{"formula": "Y2Tc2O7", "sg": "Fd-3m, No. 227", "xc": "r2SCAN", "spin polarisation of a current along its best direction [%]": 0.0, "largest altermagnetic splitting [eV]": 0.00, "mean altermagnetic splitting [eV]": 0.000, "lead of the best altermagnetic order over the best other [meV per magnetic atom]": -6.0}
{"formula": "Ba2Ni2O5", "sg": "I41/amd", "xc": "r2SCAN", "spin polarisation of a current along its best direction [%]": 0.0, "largest altermagnetic splitting [eV]": 0.00, "mean altermagnetic splitting [eV]": 0.000}
{"formula": "corundum-type V2O3", "xc": "r2SCAN", "spin polarisation of a current along its best direction [%]": 0.0, "largest altermagnetic splitting [eV]": 0.00, "mean altermagnetic splitting [eV]": 0.000, "lead of the best altermagnetic order over the best other [meV per magnetic atom]": -38.4}
{"formula": "Mn2OSe", "sg": "P4/mmm, No. 123", "xc": "r2SCAN+rVV10", "spin polarisation of a current along its best direction [%]": 0.0, "largest altermagnetic splitting [eV]": 0.00, "mean altermagnetic splitting [eV]": 0.000, "lead of the best altermagnetic order over the best other [meV per magnetic atom]": -51.2}
{"formula": "Ag2ReCl6", "sg": "R-3", "xc": "r2SCAN+rVV10", "spin polarisation of a current along its best direction [%]": 0.0, "largest altermagnetic splitting [eV]": 0.00, "mean altermagnetic splitting [eV]": 0.000}
{"formula": "KMo2Cl7", "sg": "C2, No. 5", "xc": "r2SCAN", "spin polarisation of a current along its best direction [%]": 0.0, "largest altermagnetic splitting [eV]": 0.00, "mean altermagnetic splitting [eV]": 0.000, "lead of the best altermagnetic order over the best other [meV per magnetic atom]": -2.3}
{"formula": "CrOsO4", "sg": "P-421m, No. 113", "xc": "r2SCAN+U", "spin polarisation of a current along its best direction [%]": 0.0, "largest altermagnetic splitting [eV]": 0.00, "mean altermagnetic splitting [eV]": 0.000, "lead of the best altermagnetic order over the best other [meV per magnetic atom]": -18.1}
{"formula": "CoMnO2", "sg": "Pmn21, No. 31", "xc": "r2SCAN+U", "spin polarisation of a current along its best direction [%]": 0.0, "largest altermagnetic splitting [eV]": 0.00, "mean altermagnetic splitting [eV]": 0.000, "lead of the best altermagnetic order over the best other [meV per magnetic atom]": -9.3}